Computed values

We ran transition-state theory on rev-vdW-DF2//r2SCAN+rVV10 on the etch step (*Si)SiCl3 + HCl(g) → *SiH + SiCl4(g) (HCl breaking the last Si-Si back bond; once the site has reacted with 2 HCl) on Si(111), with one H on each top Si atom (1.15 nm² cell) (remark: r2SCAN+rVV10 missed its lab check on barriers; a higher saddle may lie on the way; other bonds change too) and found that its log10 of the rate in s⁻¹ at which a free site reacts over the barrier with the gas at 1 Torr, 25 °C is -20.7, its log10 of the rate in s⁻¹ at which a free site reacts over the barrier with the gas at 1 Torr, 250 °C is -10.5, its log10 of the rate in s⁻¹ at which a free site reacts over the barrier with the gas at 1 Torr, 600 °C is -4.9, its common logarithm of the elementary-step rate constant in s⁻¹ at 25 °C, referenced to the adsorbed state is -14.5 and its common logarithm of the elementary-step rate constant in s⁻¹ at 250 °C, referenced to the adsorbed state is -3.3.
When an intermediate on the gas-phase potential energy surface for PtCl2(CO)2 + Si2H6 → Pt(SiH3)Cl(CO)2 + SiH3Cl (S = 0, has the new Pt–Si bond and the Pt–Cl bond to be cleaved, lacks the other reacting bonds) is calculated with ωB97X-D3(BJ), the platinum–chlorine distance for the bond that the reaction cleaves is 2.44 angstrom, the Mayer bond order for the platinum–chlorine bond that undergoes cleavage in the reaction is 0.62, the breaking Si–Si bond length is 3.39 angstrom, the Si–Si Mayer bond order (breaking bond) is 0.05, the platinum–silicon distance for the bond that the reaction forms is 2.37 angstrom and the Mayer bond order for the platinum–silicon bond established in the course of the reaction is 0.78.